DFT results

BaPd2PAs (Cm) was studied in LAK, where its density of states within about 0.4 eV of the Fermi energy equals 0.315 states/eV per atom.